First-principles data

Calculations on NiHf6As2 (P-62m) (constrained to the Ti6NiAs2 lattice) with HSE06 yield an electronic density of states near the Fermi level (within about 0.2 eV) of 0.432 states/eV per atom.
With PBEsol, we obtain for Ga6NiSr (P4/mmm) a bulk modulus B of 75 GPa.
Calculations on Cd5Sn3 (P4/mmm) with TM (remark: doubtful: the cell isn't fully relaxed) yield a calculated electronic band gap of 0.0 eV.
Calculations on Pt3Ag5 (Cmmm) with SevenNet-l3i5 (machine-learned potential) yield a bulk modulus B of 133 GPa.
Calculations on Pt3Ge (I4/mcm) (at 3 GPa) with r2SCAN yield an a of 5.508 Å, a c lattice constant of 7.966 Å, a volumetric mass density of 18.08 g/cm³, a mean distance to the closest neighbouring atom of 2.557 Å, a minimum distance from Ge to its nearest neighbors of 2.492 Å and a maximum first-shell bond length around germanium of 3.116 Å.
Calculations on TiZrHfN3 (P21/m) with PET-MAD-S 1.6 (machine-learned potential) yield an aggregate shear-wave velocity VS of 3.938 km s⁻¹ and a Debye temperature derived from elastic moduli of 582.5 K.
Calculations on MgS (F-43m) with PBEsol yield a ⟨ε∞⟩ of 4.119, an orientationally averaged refractive index in the long-wavelength limit of 2.029 and a birefringence n∥ − n⊥ relative to the optic axis of 0.000. Measurements on MgS (B1, Fm-3m) find a refractive index of 2.271 (at 589 nm). Measurements on MgS (rock-salt, Fm-3m) find an electronic permittivity of 5.11.
Calculations on half-Heusler BiNiY (-1% biaxial strain parallel to (001)) with PET-OMat-S+D3(BJ) (machine-learned potential) yield a strain-induced change in total energy of 2.907 meV per atom and a mean biaxial stress (tension positive) of -2.176 GPa.
With PBEsol, we obtain for PtSnS4 (I41md) (constrained to the TiPtS4 lattice) an electronic density of states near the Fermi level (within about 0.4 eV) of 0.501 states/eV per atom.
With HSE06, we obtain for hcp Ru (P63/mmc) (uniaxially strained by +1.5% along [11-20], zero transverse strain) a calculated electronic band gap of 0.0 eV. When unstrained Ru (hexagonal, P63/mmc) is measured, the band gap is 0 eV (a metal, no gap).
With HSEsol, we obtain for AlBN2 (P3m1) a conduction-band effective mass of 0.47 m_0.
Calculations on AgAuLa2Mg4 (Amm2) (Amm2 chemical order, 44% hetero-pairs) with PET-OMat-S (machine-learned potential) yield a bulk modulus B of 48 GPa.